Ta [Im-3m], Al randomly substituted for Ta, 12.0 per 100 lattice sites | DFT (PBEsol) | D_calc 15.6 g cm⁻³ | ΔV/V_0 vs. the defect-free crystal with equal site count (uncertainty ≥ 0.5 percentage points) -1.2 %